| compound | case | theory | remark | core-level Rh 3d5/2 binding energy (from the Fermi level, calibrated to one measured line) [eV] | core-level Rh 3d5/2 binding-energy shift (relative to the substrate's own line) [eV] |
|---|---|---|---|---|---|
| Rh(111) (clean surface) | surface Rh atom (bonded to 9 Rh, and to C and Al of the adsorbate; 0.2 Å above the adsorbate-free surface's top heavy atom) beside intact adsorbed AlMeCl2, at a coverage of 1.01/nm² | PBEsol ΔSCF on r2SCAN+rVV10 geometries | its lab check passed, but had no case like this | 307.12 | -0.10 |